DFT results

InS (indium(II) sulfide) (P-6m2, no. 187), on the lattice of InSe by PBE+D3(BJ) -> theoretical band gap 0.4 eV [observed: unstrained InS (orthorhombic, Pnnm): band gap = 1.9 eV]
Se (Pm-3m) by rSCAN -> theoretical band gap 0.0 eV [observed: Se (hexagonal tellurium structure): band gap = 1.8 eV (298 K)]
MnFeCo2Ni4 (Pmm2), -0.5% uniaxial strain along [001] by PBEsol -> theoretical band gap 0.0 eV
WTiO4 (Imm2, no. 44), +3.6% biaxial strain in the (001) plane by PBEsol -> theoretical band gap 0.0 eV